At the RPBE on rescaled r²SCAN geometries level, a suspended (001)-oriented film, 1.7 nm in thickness, of orthorhombic TiSi₂ [Fddd] (axes chosen so that a < b < c, 8-atomic-layer slab, ordered fluorine overlayer on the upper surface, coverage 5.1 atoms nm⁻², 300 K, current in the [11̄0] direction) (remark: not checked against measurements) shows a width-normalised Sharvin conductance GSh/W of 9.17 G₀/nm, an area-specific ballistic conductance G_bal/A of 0.413 ×10¹⁵ S/m², a ratio of ballistic conductance per cross-sectional area to that of the bulk of 0.673, a (σ/τ)/(σ/τ)_bulk at equal constant τ of 0.466 and a ballistic conductance normalized to the clean-film value in the same crystallographic direction of 0.873.
At the PBEsol + non-self-consistent spin-orbit coupling on rescaled r²SCAN geometries level, a suspended (100)-oriented film, 1.11 nm in thickness, of cubic W [Im3̄m] (number of atomic layers: 7, T: 300 K, transport axis: [011]) (remark: not checked against measurements; the relaxation wasn't fully converged; functionals differ widely on its moments) shows a width-normalised Sharvin conductance GSh/W of 9.31 G₀/nm, an area-specific ballistic conductance G_bal/A of 0.653 ×10¹⁵ S/m², a ratio of ballistic conductance per cross-sectional area to that of the bulk of 0.792 and a (σ/τ)/(σ/τ)_bulk at equal constant τ of 0.341.
At the RPBE on rescaled r²SCAN geometries level, a suspended (110)-oriented film, 1.35 nm in thickness, of cubic Rh [Fm3̄m] (number of atomic layers: 10, T: 300 K, transport axis: [11̄0]) (remark: not checked against measurements; functionals differ widely on its moments) shows a width-normalised Sharvin conductance GSh/W of 28.5 G₀/nm, an area-specific ballistic conductance G_bal/A of 1.62 ×10¹⁵ S/m², a ratio of ballistic conductance per cross-sectional area to that of the bulk of 0.716 and a (σ/τ)/(σ/τ)_bulk at equal constant τ of 0.543.
At the r²SCAN on rescaled PBEsol geometries level, a free-standing 0.8 nm thick (110) film of CoAl [Pm-3m] (4 atomic layers, 300 K, current along [001]) (remark: not checked against measurements) shows a width-normalised Sharvin conductance GSh/W of 9.06 G₀/nm, an area-specific ballistic conductance G_bal/A of 0.880 ×10¹⁵ S/m², a ratio of ballistic conductance per cross-sectional area to that of the bulk of 2.11 and a (σ/τ)/(σ/τ)_bulk at equal constant τ of 1.66.
At the r2SCAN level, a suspended (110)-oriented film, 3.05 nm in thickness, of cubic Ag [Fm3̄m] (number of atomic layers: 21, T: 300 K, transport axis: [001]) (remark: not checked against measurements) shows a width-normalised Sharvin conductance GSh/W of 30.0 G₀/nm, an area-specific ballistic conductance G_bal/A of 0.763 ×10¹⁵ S/m², a ratio of ballistic conductance per cross-sectional area to that of the bulk of 0.891 and a (σ/τ)/(σ/τ)_bulk at equal constant τ of 0.773.
According to RPBE on rescaled r²SCAN geometries, a suspended (010)-oriented film, 0.54 nm in thickness, of orthorhombic TiSi [Pnma] (number of atomic layers: 3, T: 300 K, transport axis: [001]) (remark: not checked against measurements) has a Sharvin conductance per unit width with EF shifted by -0.2 eV of 3.20 G₀/nm, a Sharvin conductance per unit width with EF shifted by -0.1 eV of 2.51 G₀/nm, a Sharvin conductance per unit width with EF shifted by +0.1 eV of 2.49 G₀/nm and a Sharvin conductance per unit width with EF shifted by +0.2 eV of 1.59 G₀/nm.
According to RPBE on rescaled r²SCAN geometries, a suspended (111)-oriented film, 1.12 nm in thickness, of cubic RhAl [Pm3̄m] (13 atomic layers thick, Al-terminated top and bottom, current in the [12̄1] direction at 300 K) (remark: not checked against measurements) has a width-normalised Sharvin conductance GSh/W of 8.34 G₀/nm, an area-specific ballistic conductance G_bal/A of 0.570 ×10¹⁵ S/m², a ratio of ballistic conductance per cross-sectional area to that of the bulk of 1.31 and a (σ/τ)/(σ/τ)_bulk at equal constant τ of 0.906.
At the PBEsol + non-self-consistent spin-orbit coupling on rescaled r²SCAN geometries level, a suspended (001)-oriented film, 0.78 nm in thickness, of tetragonal WSi₂ [I4/mmm] (6 atomic layers thick, terminated on each side by Si 1.29 Å above the next W plane before relaxation, current in the [010] direction at 300 K) (remark: not checked against measurements) shows a Sharvin conductance per unit width with EF shifted by -0.2 eV of 5.91 G₀/nm, a Sharvin conductance per unit width with EF shifted by -0.1 eV of 4.72 G₀/nm, a Sharvin conductance per unit width with EF shifted by +0.1 eV of 7.02 G₀/nm and a Sharvin conductance per unit width with EF shifted by +0.2 eV of 7.04 G₀/nm.
At the r2SCAN level, a suspended (111)-oriented film, 3.99 nm in thickness, of cubic CoSi₂ [Fm3̄m] (39 atomic layers thick, terminated on each side by Si 0.77 Å above the next Co plane before relaxation, current in the [101̄] direction at 300 K) (remark: not checked against measurements) shows a width-normalised Sharvin conductance GSh/W of 38.6 G₀/nm, an area-specific ballistic conductance G_bal/A of 0.751 ×10¹⁵ S/m², a ratio of ballistic conductance per cross-sectional area to that of the bulk of 0.940 and a (σ/τ)/(σ/τ)_bulk at equal constant τ of 0.782.
At the RPBE on rescaled r²SCAN geometries level, a suspended (100)-oriented film, 0.72 nm in thickness, of cubic NiAl [Pm3̄m] (thickness 5 atomic layers, two Al-terminated surfaces, plus an ordered top-side N adlayer, areal density 6.1 at./nm², T = 300 K, I ∥ [010]) (remark: not checked against measurements) shows a Sharvin conductance per unit width with EF shifted by -0.2 eV of 7.73 G₀/nm, a Sharvin conductance per unit width with EF shifted by -0.1 eV of 7.29 G₀/nm, a Sharvin conductance per unit width with EF shifted by +0.1 eV of 7.75 G₀/nm and a Sharvin conductance per unit width with EF shifted by +0.2 eV of 7.34 G₀/nm.
According to r2SCAN, a suspended (100)-oriented film, 1.1 nm in thickness, of cubic CoSi [P2₁3] (20 atomic layers, both surfaces Co/Si-terminated and cut 1.32 Å above the next Co/Si plane, T = 300 K, transport along the lower-conductivity in-plane <100> direction) (remark: not checked against measurements; magnetic here, unlike the bulk, perhaps spuriously; functionals differ widely on its moments) has a width-normalised Sharvin conductance GSh/W of 1.67 G₀/nm, an area-specific ballistic conductance G_bal/A of 0.118 ×10¹⁵ S/m², a ratio of ballistic conductance per cross-sectional area to that of the bulk of 1.80, a (σ/τ)/(σ/τ)_bulk at equal constant τ of 1.29 and a relative contribution of the majority spin channel to the total ballistic conductance of 75 %.
According to PBEsol on rescaled r²SCAN geometries, a suspended (100)-oriented film, 0.63 nm in thickness, of cubic Mo [Im3̄m] (4-atomic-layer slab, ordered Cl adsorption on the top side at a coverage of 10.1 × 10¹⁴ atoms/cm², conduction along [001] at 300 K) (remark: not checked against measurements; the adsorbed atoms are so close that they probably repel and overlap) has a width-normalised Sharvin conductance GSh/W of 4.92 G₀/nm, an area-specific ballistic conductance G_bal/A of 0.609 ×10¹⁵ S/m², a ratio of ballistic conductance per cross-sectional area to that of the bulk of 0.464 and a (σ/τ)/(σ/τ)_bulk at equal constant τ of 0.265.
At the r2SCAN level, a free-standing 0.68 nm thick (110) film of MoSi2 [I4/mmm] (3 atomic layers, with 5.6 H atoms/nm² adsorbed in an ordered layer on the top face, 300 K, current along [1-10]) (remark: not checked against measurements) shows a width-normalised Sharvin conductance GSh/W of 3.17 G₀/nm, an area-specific ballistic conductance G_bal/A of 0.362 ×10¹⁵ S/m², a ratio of ballistic conductance per cross-sectional area to that of the bulk of 3.22, a (σ/τ)/(σ/τ)_bulk at equal constant τ of 2.45 and a ballistic conductance normalized to the clean-film value in the same crystallographic direction of 0.555.
According to RPBE on rescaled r²SCAN geometries, a suspended (100)-oriented film, 0.67 nm in thickness, of cubic Mo₃Si [Pm3̄n] (slab of 5 atomic layers with two Mo/Si-terminated surfaces, conduction at 300 K along the in-plane <100> axis of higher conductivity) (remark: not checked against measurements) has a Sharvin conductance per unit width with EF shifted by -0.2 eV of 7.27 G₀/nm, a Sharvin conductance per unit width with EF shifted by -0.1 eV of 8.88 G₀/nm, a Sharvin conductance per unit width with EF shifted by +0.1 eV of 8.00 G₀/nm and a Sharvin conductance per unit width with EF shifted by +0.2 eV of 8.35 G₀/nm.
At the PBEsol + non-self-consistent spin-orbit coupling on rescaled r²SCAN geometries level, a suspended (110)-oriented film, 0.47 nm in thickness, of cubic Ta [Im3̄m] (number of atomic layers: 2, T: 300 K, transport axis: [11̄1̄]) (remark: not checked against measurements) shows a Sharvin conductance per unit width with EF shifted by -0.2 eV of 9.93 G₀/nm, a Sharvin conductance per unit width with EF shifted by -0.1 eV of 10.3 G₀/nm, a Sharvin conductance per unit width with EF shifted by +0.1 eV of 9.89 G₀/nm and a Sharvin conductance per unit width with EF shifted by +0.2 eV of 9.44 G₀/nm.
According to PBEsol, a suspended (111)-oriented film, 0.4 nm in thickness, of cubic Co [Fm3̄m] (number of atomic layers: 2, T: 300 K, transport axis: [101̄]) (remark: not checked against measurements) has a Sharvin conductance per unit width with EF shifted by -0.2 eV of 7.43 G₀/nm, a Sharvin conductance per unit width with EF shifted by -0.1 eV of 7.11 G₀/nm, a Sharvin conductance per unit width with EF shifted by +0.1 eV of 6.52 G₀/nm and a Sharvin conductance per unit width with EF shifted by +0.2 eV of 6.27 G₀/nm.
According to RPBE on rescaled r²SCAN geometries, a free-standing 0.42 nm thick (110) film of RuAl [Pm-3m] (2 atomic layers, 300 K, current along [001]) (remark: not checked against measurements) has a Sharvin conductance per unit width with EF shifted by -0.2 eV of 5.72 G₀/nm, a Sharvin conductance per unit width with EF shifted by -0.1 eV of 5.48 G₀/nm, a Sharvin conductance per unit width with EF shifted by +0.1 eV of 4.51 G₀/nm and a Sharvin conductance per unit width with EF shifted by +0.2 eV of 4.29 G₀/nm.
According to r2SCAN, a suspended (111)-oriented film, 0.62 nm in thickness, of cubic Cu [Fm3̄m] (3-atomic-layer slab, ordered H adsorption on the top side at a coverage of 9 × 10¹⁴ atoms/cm², conduction along [12̄1] at 300 K) (remark: not checked against measurements) has a width-normalised Sharvin conductance GSh/W of 5.99 G₀/nm, an area-specific ballistic conductance G_bal/A of 0.749 ×10¹⁵ S/m², a ratio of ballistic conductance per cross-sectional area to that of the bulk of 0.664, a (σ/τ)/(σ/τ)_bulk at equal constant τ of 0.482 and a ballistic conductance normalized to the clean-film value in the same crystallographic direction of 0.629.
According to RPBE on rescaled r²SCAN geometries, a suspended (100)-oriented film, 3.06 nm in thickness, of cubic Al₃Sc [Pm3̄m] (15 atomic layers thick, Al-terminated top and bottom, current in the [010] direction at 300 K) (remark: not checked against measurements) has a Sharvin conductance per unit width with EF shifted by -0.2 eV of 20.9 G₀/nm, a Sharvin conductance per unit width with EF shifted by -0.1 eV of 20.3 G₀/nm, a Sharvin conductance per unit width with EF shifted by +0.1 eV of 19.8 G₀/nm and a Sharvin conductance per unit width with EF shifted by +0.2 eV of 19.5 G₀/nm.
At the RPBE on rescaled r²SCAN geometries level, a suspended (110)-oriented film, 1.41 nm in thickness, of cubic Nb [Im3̄m] (number of atomic layers: 6, T: 300 K, transport axis: [11̄1̄]) (remark: not checked against measurements) shows a Sharvin conductance per unit width with EF shifted by -0.2 eV of 27.6 G₀/nm, a Sharvin conductance per unit width with EF shifted by -0.1 eV of 25.9 G₀/nm, a Sharvin conductance per unit width with EF shifted by +0.1 eV of 23.9 G₀/nm and a Sharvin conductance per unit width with EF shifted by +0.2 eV of 23.0 G₀/nm.
At the RPBE on rescaled r²SCAN geometries level, a suspended (010)-oriented film, 1.08 nm in thickness, of orthorhombic PtSi [Pnma] (number of atomic layers: 6, T: 300 K, transport axis: [001]) (remark: not checked against measurements) shows a width-normalised Sharvin conductance GSh/W of 4.86 G₀/nm, an area-specific ballistic conductance G_bal/A of 0.344 ×10¹⁵ S/m², a ratio of ballistic conductance per cross-sectional area to that of the bulk of 0.895 and a (σ/τ)/(σ/τ)_bulk at equal constant τ of 0.535.
According to PBEsol on rescaled r²SCAN geometries, a suspended (110)-oriented film, 1.83 nm in thickness, of cubic Al [Fm3̄m] (number of atomic layers: 13, T: 300 K, transport axis: [001]) (remark: not checked against measurements) has a width-normalised Sharvin conductance GSh/W of 30.3 G₀/nm, an area-specific ballistic conductance G_bal/A of 1.27 ×10¹⁵ S/m², a ratio of ballistic conductance per cross-sectional area to that of the bulk of 0.821 and a (σ/τ)/(σ/τ)_bulk at equal constant τ of 0.750.
According to r2SCAN, a suspended (100)-oriented film, 0.77 nm in thickness, of orthorhombic NiSi [Pnma] (12-atomic-layer slab, both surfaces Si-terminated, unrelaxed spacing of 0.87 Å to the subsurface Ni layer, ordered F adlayer (5.4 atoms/nm²) on the top surface, T = 300 K, transport along [001]) (remark: not checked against measurements) has a width-normalised Sharvin conductance GSh/W of 4.22 G₀/nm, an area-specific ballistic conductance G_bal/A of 0.426 ×10¹⁵ S/m², a ratio of ballistic conductance per cross-sectional area to that of the bulk of 0.848, a (σ/τ)/(σ/τ)_bulk at equal constant τ of 0.402 and a ballistic conductance normalized to the clean-film value in the same crystallographic direction of 1.07.
At the r2SCAN level, a suspended (101̄0)-oriented film, 0.84 nm in thickness, of hexagonal MoP [P6̄m2] (6 atomic planes, asymmetric terminations, P-terminated upper surface with an ordered array of 9.7 F adatoms per nm², 300 K, current parallel to [0001]) (remark: not checked against measurements) shows a Sharvin conductance per unit width with EF shifted by -0.2 eV of 7.57 G₀/nm, a Sharvin conductance per unit width with EF shifted by -0.1 eV of 7.90 G₀/nm, a Sharvin conductance per unit width with EF shifted by +0.1 eV of 7.19 G₀/nm and a Sharvin conductance per unit width with EF shifted by +0.2 eV of 5.80 G₀/nm.
At the PBEsol on rescaled r²SCAN geometries level, a suspended (110)-oriented film, 1.8 nm in thickness, of cubic TiN [Fm3̄m] (number of atomic layers: 12, T: 300 K, transport axis: [001]) (remark: not checked against measurements; functionals differ widely on its moments) shows a width-normalised Sharvin conductance GSh/W of 23.7 G₀/nm, an area-specific ballistic conductance G_bal/A of 1.03 ×10¹⁵ S/m², a ratio of ballistic conductance per cross-sectional area to that of the bulk of 0.908 and a (σ/τ)/(σ/τ)_bulk at equal constant τ of 0.740.
At the PBEsol + non-self-consistent spin-orbit coupling on rescaled r²SCAN geometries level, a free-standing 3.11 nm thick (111) film of Ir [Fm-3m] (14 atomic layers, with 7.8 O atoms/nm² adsorbed in an ordered layer on the top face, 300 K, current along [1-21]) (remark: not checked against measurements) shows a width-normalised Sharvin conductance GSh/W of 56.4 G₀/nm, an area-specific ballistic conductance G_bal/A of 1.41 ×10¹⁵ S/m², a ratio of ballistic conductance per cross-sectional area to that of the bulk of 0.735, a (σ/τ)/(σ/τ)_bulk at equal constant τ of 0.572 and a ballistic conductance normalized to the clean-film value in the same crystallographic direction of 0.862.
According to PBEsol on rescaled r²SCAN geometries, a suspended (111)-oriented film, 0.62 nm in thickness, of cubic NiSi₂ [Fm3̄m] (6-atomic-layer slab, both surfaces Si-terminated, unrelaxed spacing of 0.78 Å to the subsurface Ni layer, ordered Cl adlayer (8 atoms/nm²) on the top surface, T = 300 K, transport along [101̄]) (remark: not checked against measurements) has a width-normalised Sharvin conductance GSh/W of 5.55 G₀/nm, an area-specific ballistic conductance G_bal/A of 0.691 ×10¹⁵ S/m², a ratio of ballistic conductance per cross-sectional area to that of the bulk of 1.18 and a (σ/τ)/(σ/τ)_bulk at equal constant τ of 1.08.
According to PBEsol + non-self-consistent spin-orbit coupling on rescaled r²SCAN geometries, a free-standing 0.64 nm thick (100) film of Mo2N [I41/amd] (3 atomic layers, 300 K, current along [001]) (remark: not checked against measurements) has a Sharvin conductance per unit width with EF shifted by -0.2 eV of 3.63 G₀/nm, a Sharvin conductance per unit width with EF shifted by -0.1 eV of 3.91 G₀/nm, a Sharvin conductance per unit width with EF shifted by +0.1 eV of 3.33 G₀/nm and a Sharvin conductance per unit width with EF shifted by +0.2 eV of 5.08 G₀/nm.
At the r2SCAN level, a suspended (110)-oriented film, 0.99 nm in thickness, of tetragonal CuAl₂ [I4/mcm] (atomic layers: 9, termination: Al on both faces, as-cut spacing to next Al layer: 1.35 Å, temperature: 300 K, transport direction: [001]) (remark: not checked against measurements) shows a width-normalised Sharvin conductance GSh/W of 11.6 G₀/nm, an area-specific ballistic conductance G_bal/A of 0.912 ×10¹⁵ S/m², a ratio of ballistic conductance per cross-sectional area to that of the bulk of 0.818 and a (σ/τ)/(σ/τ)_bulk at equal constant τ of 0.615.
According to RPBE on rescaled r²SCAN geometries, a suspended (100)-oriented film, 1.95 nm in thickness, of cubic IrAl [Pm3̄m] (13 atomic layers thick, Al-terminated top and bottom, current in the [010] direction at 300 K) (remark: not checked against measurements; the relaxation wasn't fully converged) has a width-normalised Sharvin conductance GSh/W of 10.6 G₀/nm, an area-specific ballistic conductance G_bal/A of 0.418 ×10¹⁵ S/m², a ratio of ballistic conductance per cross-sectional area to that of the bulk of 1.21, a (σ/τ)/(σ/τ)_bulk at equal constant τ of 0.993 and a relative contribution of the majority spin channel to the total ballistic conductance of 59 %.
According to RPBE on rescaled r²SCAN geometries, a suspended (111)-oriented film, 0.71 nm in thickness, of cubic Au [Fm3̄m] (number of atomic layers: 3, T: 300 K, transport axis: [12̄1]) (remark: not checked against measurements) has a width-normalised Sharvin conductance GSh/W of 8.14 G₀/nm, an area-specific ballistic conductance G_bal/A of 0.868 ×10¹⁵ S/m², a ratio of ballistic conductance per cross-sectional area to that of the bulk of 1.04 and a (σ/τ)/(σ/τ)_bulk at equal constant τ of 1.06.
At the PBEsol on rescaled r²SCAN geometries level, a free-standing 1.09 nm thick (112) film of TaP [I41md] (10 atomic layers, unlike faces with the top one Ta-terminated, 300 K, current along [1-10]) (remark: not checked against measurements; functionals differ widely on its moments) shows a Sharvin conductance per unit width with EF shifted by -0.2 eV of 3.70 G₀/nm, a Sharvin conductance per unit width with EF shifted by -0.1 eV of 3.63 G₀/nm, a Sharvin conductance per unit width with EF shifted by +0.1 eV of 3.24 G₀/nm and a Sharvin conductance per unit width with EF shifted by +0.2 eV of 2.77 G₀/nm.